Simulation summary

Task: estimate the HSE03 result for hexagonal Zr₄GaSiC₂ (P-6m2, no. 187).
Answer: D(E) averaged from about 0.2 eV below to about 0.2 eV above EF 0.302 states/eV per atom

Q: What does DFT (r2SCAN) give for tetragonal SbPS (P4/nmm, no. 129) (same cell size and shape as SbPSe)?
A: The D(E) averaged from about 0.2 eV below to about 0.2 eV above EF is 0.337 states/eV per atom.

Task: estimate the DFT (PBEsol) result for Sc2Ti2Ir3 (R-3m) (+3% uniaxial strain along [1-100], other dimensions held).
Answer: D(E) averaged from about 0.2 eV below to about 0.2 eV above EF 0.481 states/eV per atom, ΔE vs. the undeformed cell 11.21 meV atom⁻¹ and uniaxial stress (+ tensile, − compressive) 7.387 GPa

Task: estimate the DFT-LDA result for MgYCu4 (F-43m).
Answer: D(E) averaged from about 0.2 eV below to about 0.2 eV above EF 0.454 states/eV per atom

Q: What does DFT (r2SCAN) give for trigonal Mo₃Co₄Sn₂ (P-3m1, no. 164)?
A: The D(E) averaged from about 0.2 eV below to about 0.2 eV above EF is 0.568 states/eV per atom, the DOS spin polarization near EF is 26.64 % and the largest single-site spin moment (m_max) is 1.671 μ_B.

Task: estimate the HSE06+D3(BJ) result for tetragonal Ti₂SiSbTe₂ (P-4m2, no. 115) (same cell size and shape as Ti₂SiAsTe₂).
Answer: D(E) averaged from about 0.2 eV below to about 0.2 eV above EF 0.335 states/eV per atom, VRH shear modulus G 52.13 GPa, Hill Young's modulus EH 128.8 GPa, C11 250.2 GPa, C12 125.3 GPa and C13 66.40 GPa

Task: estimate the hybrid DFT (HSE06) result for hexagonal Zr₄HfSiN₂ (P-6m2, no. 187) (under biaxial strain of +2.4% in the (0001) plane).
Answer: D(E) averaged from about 0.2 eV below to about 0.2 eV above EF 0.532 states/eV per atom

Task: estimate the WC result for tetragonal ordered PbNb₀.₅Ta₀.₅O₃ (P4/mmm, no. 123) (under 12 GPa pressure).
Answer: D(E) averaged from about 0.2 eV below to about 0.2 eV above EF 0.383 states/eV per atom

Q: What does DFT-LDA give for cubic RuPtP (F-43m, no. 216)?
A: The D(E) averaged from about 0.2 eV below to about 0.2 eV above EF is 0.332 states/eV per atom and the mean carrier speed at the Fermi energy is 8.668 10⁵ m/s.

Q: What does LAK give for Fe4CoNi3 (P4mm)?
A: The D(E) averaged from about 0.2 eV below to about 0.2 eV above EF is 0.709 states/eV per atom, the DOS spin polarization near EF is -67.12 % and the largest single-site spin moment (m_max) is 2.887 μ_B.

Q: What does AM05 give for Co3Ga (Immm)?
A: The D(E) averaged from about 0.2 eV below to about 0.2 eV above EF is 1.140 states/eV per atom, the mean carrier speed at the Fermi energy is 2.378 10⁵ m/s, the DOS spin polarization near EF is -65.31 % and the largest single-site spin moment (m_max) is 1.527 μ_B.

Task: estimate the AM05 result for tetragonal HfFeNi₆ (P4/mmm, no. 123) ([001] axis strained uniaxially by +1%).
Answer: D(E) averaged from about 0.2 eV below to about 0.2 eV above EF 0.559 states/eV per atom, DOS spin polarization near EF -31.00 % and largest single-site spin moment (m_max) 2.980 μ_B

Q: What does MS2 give for hexagonal Ti₆CoS₂ (P-62m, no. 189)?
A: The D(E) averaged from about 0.2 eV below to about 0.2 eV above EF is 0.619 states/eV per atom.

Task: estimate the DFT (r2SCAN) result for Sc4IrCu2Zn (R-3m).
Answer: D(E) averaged from about 0.2 eV below to about 0.2 eV above EF 0.628 states/eV per atom

Task: estimate the r²SCAN+rVV10 result for Y3As2 (R-3m).
Answer: D(E) averaged from about 0.2 eV below to about 0.2 eV above EF 0.759 states/eV per atom

Q: What does hybrid DFT (HSE06) give for tetragonal Ag₆CdGa (P4/mmm, no. 123)?
A: The D(E) averaged from about 0.2 eV below to about 0.2 eV above EF is 0.286 states/eV per atom.

Q: What does vdW-DF give for orthorhombic V₃W (Immm, no. 71)?
A: The D(E) averaged from about 0.2 eV below to about 0.2 eV above EF is 1.366 states/eV per atom and the mean carrier speed at the Fermi energy is 3.483 10⁵ m/s.

Task: estimate the HISS+SOC result for orthorhombic WB₄ (Immm, no. 71) (+3.38% shear, axes [100] and [010]).
Answer: D(E) averaged from about 0.2 eV below to about 0.2 eV above EF 0.054 states/eV per atom, ΔE vs. the undeformed cell 9.664 meV atom⁻¹ and τ_shear 11.12 GPa

Task: estimate the hybrid DFT (HSE06) result for rhombohedral SnSi₈C (R3m, no. 160) ([11-20] axis strained uniaxially by -2.4%).
Answer: D(E) averaged from about 0.2 eV below to about 0.2 eV above EF 0.096 states/eV per atom, ΔE vs. the undeformed cell 3.960 meV atom⁻¹ and uniaxial stress (+ tensile, − compressive) -3.058 GPa

Task: estimate the DFT (PBEsol) result for tetragonal Ta₂WAl (P4/mmm, no. 123).
Answer: D(E) averaged from about 0.2 eV below to about 0.2 eV above EF 0.542 states/eV per atom, mean carrier speed at the Fermi energy 3.816 10⁵ m/s, VRH shear modulus G 91.45 GPa, Hill Young's modulus EH 239.3 GPa, C11 291.2 GPa and C12 180.8 GPa

Task: estimate the DFT (r2SCAN) result for tetragonal La₂Ni₄CoSi₃ (P-4m2, no. 115) (+3.6% shear, axes [100] and [001]).
Answer: D(E) averaged from about 0.2 eV below to about 0.2 eV above EF 0.727 states/eV per atom, DOS spin polarization near EF -15.89 %, largest single-site spin moment (m_max) 1.941 μ_B, ΔE vs. the undeformed cell 4.680 meV atom⁻¹ and τ_shear 2.584 GPa

Q: What does DFT (r2SCAN) give for orthorhombic Ni₂Pd₄Ge₃ (Amm2, no. 38) (biaxially strained by +2% in the (001) plane, cell otherwise fixed)?
A: The D(E) averaged from about 0.2 eV below to about 0.2 eV above EF is 0.315 states/eV per atom.

Task: estimate the DFT (PBEsol) result for Sc6Sn2O (P-3m1).
Answer: D(E) averaged from about 0.2 eV below to about 0.2 eV above EF 1.177 states/eV per atom

Q: What does rev-vdW-DF2 give for trigonal TiPt₂S₂Se₄ (P-3m1, no. 164) (under biaxial strain of -1% in the (0001) plane)?
A: The D(E) averaged from about 0.2 eV below to about 0.2 eV above EF is 0.330 states/eV per atom, the ΔE vs. the undeformed cell is 1.984 meV atom⁻¹ and the mean biaxial stress (tension positive) is -1.487 GPa.